With HSE06 ΔSCF on r2SCAN+rVV10 geometries, we obtain for an O atom (in ClMoO2; bonded to Mo; one of 2 alike) of reacted MoO2Cl2 (split into ClHMoO3 (with OH from the slab, with no bond to the surface) and Cl (on Zn)) on hydroxylated hexagonal (wurtzite) ZnO(10$\bar{1}$0) with terminal OH at 3.0, bridging OH at 3.0 and H$_{2}$O at 3.0 per nm² (θ = 0.75 nm⁻²) (remark: not checked against measurements; other products may be lower; less sure, as electrons probably drifted into a level that the hole pulls down) an O 1s binding energy minus that of O bonded to Mo in gaseous MoO$_{2}$Cl$_{2}$ of -2.14 eV. With PBEsol, we obtain for La,F-codoped polar orthorhombic ZrO$_{2}$ (Pca2₁) with La on 6.25% of cation sites and F on 3.12% of anion sites (mechanically free, single SQS configuration Zr$_{30}$La$_{2}$O$_{62}$F$_{2}$, uniform polarization flip, spacer layers turn polar and polar layers turn into spacers) (remark: the same calculation in r2SCAN+rVV10 missed its lab check; real films switch at far lower fields) an intrinsic switching field from the maximum slope of the energy path, forward of 8.7 MV/cm and an intrinsic E$_{c}$ from the steepest slope of the path (backward) of 4.3 MV/cm. With HSE06, we obtain for S on As's site in Al2SbAs (P-4m2) (an ordered alloy) (remark: a further charge may be stable; this method missed its lab check) a max. stable charge state q of 1 e and a lowest thermodynamically stable charge state of 0.00 e. With r2SCAN molecular dynamics, we obtain for the recoil ejection of HF from the surface of HF-dosed α-cristobalite SiO$_{2}$(101) (4.9 nm⁻² HF on a surface with 4.9 nm⁻² F) (HF given 1.106 eV along the outward surface normal as one unit, without covalent bonds to the substrate, F 1.21 Å beneath the top atom, 1.63 nm² cell, T = 0 K, one MD run) (remark: may be off, as the trajectory didn't conserve energy well) a net rise of the HF over the first 154.3 fs of 3.50 Å. Calculations on the reaction Si2H6* → SiH3SiH2* + H* on Si-terminated Mo3Si(110) precovered with 8.9 Si per nm² (1.35 nm² cell) with harmonic transition-state theory on RPBE//rev-vdW-DF2 yield a log₁₀(k_−1/s⁻¹), reverse step, per site with θ = 1 for each reacting adsorbate, T = 300 °C of 0.6 and a log10 of the reaction probability per gas-surface collision at 300 °C of -9.3. Calculations on Y in place of Hf at the 180° domain wall on (010) in polar orthorhombic (Pca21) Hf0.5Zr0.5O2 (with the tetragonal pattern kept and the polar layers in register, cations ordered in planes that alternate along c, at -1% biaxial strain across the polar axis, charge -1, defect at (0, 0, 0) of the non-polar parent's cell, one defect per 53 Å² of wall, wall moving with oxygen staying in its cation tetrahedron) with HSE06 on r2SCAN+rVV10 geometries (remark: not checked against measurements; the wall slides freely from some places; uncorrected for its images' field, which can attract the wall) yield an overall DW propagation barrier across the defect site (easier direction) of 0.325 eV and an overall activation energy for the domain wall to cross the defect, harder direction of 0.462 eV. Calculations on a-In-Ga-O (In:Ga = 1:1) containing an H_i defect (180-atom model no. 1, E$_{F}$ = E$_{CBM}$, chemical potential from ½H$_{2}$) with HSE06 (relaxed in HSE06) (remark: a learned potential made the glass; the activation energy is too high, to judge by measurements) yield a formation plus migration energy for long-range diffusion, from the lowest-energy site, charge state +1 of 0.16 eV. With r2SCAN+rVV10//rev-vdW-DF2, we obtain for the reaction TaH(Cp)* → TaH* + (Cp)* on N-terminated ε-TaN(10-11) (remark: the same calculation in rev-vdW-DF2 missed its lab check; a much lower path may exist; only an estimate, as no saddle converged) a transition-state energy relative to the adsorbed reactant of 2.33 eV. With PBEsol, we obtain for gallium-doped Hf$_{0.75}$Zr$_{0.25}$O$_{2}$ in the polar Pca2_1 phase, Ga on 12.5% of cation sites with compensating V_O on 3.12% of O sites (zero stress, single Hf$_{21}$Zr$_{7}$Ga$_{4}$O$_{62}$ SQS, single domain, axis 1 ∥ long axis, axis 3 ∥ P (fluorite reference)) (remark: not checked against measurements) a piezoelectric strain coefficient d$_{33}$ of -2.0 pm/V, a piezoelectric strain coefficient d$_{31}$ of -3.0 pm/V, a piezoelectric strain coefficient d$_{32}$ of -2.3 pm/V, a piezoelectric strain coefficient d$_{15}$ of -2.2 pm/V, a piezoelectric strain coefficient d$_{24}$ of 9.0 pm/V and a thin-film piezoelectric coefficient d33,f along c, substrate-clamped of -3.62 pm/V. Calculations on HI(ads) → H(ads) + I(ads) over Rh(111) at 3.0 nm⁻² CH$_{2}$CHCH$_{2}$ precoverage (1.01 nm² surface supercell) with RPBE//rev-vdW-DF2 (remark: an adsorbed state may be short-lived; the saddle is mainly another motion than the bond's breaking; the reactant is unbound in this method, so this means little; the top lies below the separated reactants or products) yield a transition-state energy relative to the adsorbed reactant of -0.09 eV. With HSE06, we obtain for interstitial Pd in theta-Al2O3 (C2/m) (in the lowest form on its migration path) (remark: not checked against measurements) a minimum principal component of the elastic dipole tensor for q = 0 (positive = expansive) of 14.5 eV, a second-largest principal component of the elastic dipole tensor for charge state 0 (positive if the defect expands the lattice) of 24.9 eV and a largest eigenvalue of the defect force-dipole tensor at charge 0 (positive when the defect expands the lattice) of 26.3 eV. With RPBE ΔSCF on r2SCAN+rVV10 geometries, we obtain for a surface Ti atom (bonded to 8 Si, and to C and Co of the adsorbate; 0.1 Å below the adsorbate-free surface's top heavy atom) beside reacted Co(CO)3(NO) (split into C3CoO3 (on Si and Ti), N (on Si and Ti) and O (on Si and Ti)) on bare C54-TiSi2(001) (coverage 0.64 per nm²) (remark: its lab check passed, but had no case like this; the thin slab distorts; the surface is metastable, as it has a lower form; its calibration, in a metal, may not carry over; other products may be lower) a Ti 2p3/2 core-level binding energy relative to E$_{F}$ (calibrated against one experimental peak) of 453.88 eV. With RPBE on rescaled r2SCAN geometries, we obtain for an additional O atom in a-Ni$_{55}$W$_{45}$ (mean across simulation boxes, uncorrected for zero-point motion) (remark: not checked against measurements; a cell of the glass isn't fully settled; the settled glass's own saddles weren't calculated, which makes the barrier unsure; for H in metallic glasses such barriers are mostly above the measured ones; a learned potential made the glass) an overall activation barrier per atom for permeation from triplet O$_{2}$ in the gas phase of 0.03 eV. Calculations on the etch step (*Si)SiF3 + Cl2(g) → *SiCl + SiClF3(g) (Cl2 breaking the last Si-Si back bond; once the site has reacted with 2 F2) on Si(111) with a monolayer of F (one on each outermost Si atom) (1.15 nm² supercell) with r2SCAN+rVV10 (remark: an adsorbed atom starts beneath the surface; may include the relief of strain in an etched pit) yield a Δμ$_{⊥}$ per cell (outward positive, post-step minus pre-step surface, any gas product gone) of 0.12 e Å. With PBEsol, we obtain for the band of the antisymmetric Si-Cl stretch of Cl bonded to Si (2 modes per cell) at the reacting site after the step O-Si(SiCl3)Cl2* + H2O → O-Si(SiCl3)Cl(OH)* + HCl (earlier: Si2Cl6 binds at O-H and loses Cl as HCl; SiCl3 = trichlorosilyl) on amorphous InGaZnO$_{4}$ slab bearing 6.9 OH per square nanometer of surface (1.2 nm² supercell) (remark: not checked against measurements; one small patch, and a learned potential made the glass; another conformer than in r2SCAN+rVV10; the product may have lower forms) an infrared intensity I$_{⊥}$ (per cell, field perpendicular to the surface plane) of 7.5 km/mol. With r2SCAN, we obtain for an O vacancy with added F near the interface of SiO2 on the polar faces of Al0.25Ga0.75N (1.0 Å into the amorphous SiO2 from interface 1, the metal face, (0001), of Al0.25Ga0.75N against SiO2) (remark: one site in one model; includes a wider rearrangement of the stack; not checked against measurements) a binding energy of F in the p-type limit (E$_{F}$ at the Al$_{0.25}$Ga$_{0.75}$N VBM, free-atom reference, positive if bound) of 5.36 eV and a F binding energy E$_{b}$ (free-atom reference, positive if bound, E$_{F}$ at Al$_{0.25}$Ga$_{0.75}$N midgap) of 6.81 eV. With PBEsol + transition-state theory with r2SCAN vibrations, we obtain for a single W adatom on the Si-terminated C11b WSi$_{2}$(101) surface (unreconstructed surface, lowest-energy termination) (remark: the same calculation in r2SCAN missed its lab check on pure metals' adatoms; a lower path may exist; this ideal face wouldn't be stable in equilibrium; may not be converged with the cell's size) a base-10 logarithm of the surface mass-transport coefficient δD in cm³ s⁻¹ across [010] at 100 °C, stoichiometric material of -64.9, a base-10 logarithm of the surface mass-transport coefficient δD in cm³ s⁻¹ across [010] at 300 °C, stoichiometric material of -45.1 and a base-10 logarithm of the surface mass-transport coefficient δD in cm³ s⁻¹ across [010] at 400 °C, stoichiometric material of -39.7. With r2SCAN+rVV10, we obtain for the band of the C-H stretch of CH3 bonded to three Mo (the highest in wavenumber of 3 such; one mode per cell) at the reacting site after the step InMe3 → InMe2* + Me* on bare Mo(110) (1.1 nm² cell) (remark: such values missed their lab check in r2SCAN+rVV10; the product may have lower forms) a harmonic vibrational wavenumber ν̃ of 2896 cm⁻¹, a Morse-corrected vibrational frequency of 2753 cm⁻¹ and a harmonic frequency ω of the deuterated analog (D for H) of 2130 cm⁻¹. Calculations on an In atom (bonded to 5 O and 1 H; to 6 O without the defect; 2.23 Å from the defect) at an O vacancy holding one H (charge +1; as H on metal; the missing O was bonded to 2 In and 1 Ga; nearest metals Ga at 2.0 Å, In at 2.1 Å, In at 2.2 Å, In at 3.4 Å and In at 3.6 Å) in amorphous In-Ga oxide (In:Ga = 2:1) with LAK on r2SCAN geometries (remark: such values missed their lab check, which had only other elements; a learned potential made the glass; includes a lasting rearrangement of the glass; the sign means little, as η is near 1) yield a ¹¹⁵In nuclear quadrupole coupling constant (C_Q) of 113 MHz. With HSE06, we obtain for the nitrogen–tungsten complex (NO–WIn) in bixbyite indium oxide (Ia$\bar{3}$) (most favourable atomic arrangement for each defect charge) (remark: not checked against measurements) a lowest principal elastic dipole moment at charge +2 and E$_{F}$ = E$_{v}$ (positive sign: defect expands the lattice) of -2.7 eV, a middle eigenvalue of the elastic dipole tensor, charge state +2, E$_{F}$ at the valence band maximum (positive for lattice expansion) of -2.3 eV and a maximum eigenvalue of the elastic dipole tensor P$_{ij}$ for q = +2 and E$_{F}$ = E$_{VBM}$ (positive = expansive) of 0.2 eV. Calculations on the gas-phase dissociation GeCl$_{3}$(hfac) → GeCl$_{3}$ + hfac (hfac: hexafluoroacetylacetonato) with ωB97M-V//ωB97X-D3(BJ) (remark: not checked against measurements) yield a bond dissociation energy at 0 K of 2.96 eV. With PBEsol on r2SCAN geometries, we obtain for an osmium-on-tantalum substitution (OsTa) in tantalum carbide (TaC) (Fm$\bar{3}$m) (remark: not checked against measurements) a defect formation energy of dissolved Os, chemical potentials fixed by bulk Os and bulk Ta of 3.94 eV. With HSE06, we obtain for interstitial Ag in monoclinic HfO2 (P21/c) (charge 0, spin 1/2, about C1 symmetry, nucleus: O with 3 Hf at 2.03 to 2.15 Å, 2.56 Å from the atom with the most spin) (remark: this charge is never the stable one) an isotropic ¹⁷O HFCC of -11.9 MHz, a ¹⁷O anisotropic HFCC A$_{aniso}$ (A∥ = A$_{iso}$ + 2A_aniso) of -7.48 MHz, an integrated spin magnetization in the atom's Voronoi volume of 0.057 electrons, a s-orbital spin population in the atom's PAW sphere of 0.001 electrons and a site-projected net spin of p character (PAW sphere) of 0.032 electrons. With r2SCAN, we obtain for wurtzite ZnO co-doped with Na (25% of cation sites) and In (25% of cation sites) (0 GPa, one Zn$_{24}$Na$_{12}$In$_{12}$O$_{48}$ quasirandom supercell, lowest of the unconstrained ferroelectric switching paths found, 48 formula units) (remark: not checked against measurements) a polarization switching barrier of 8.4 meV per formula unit.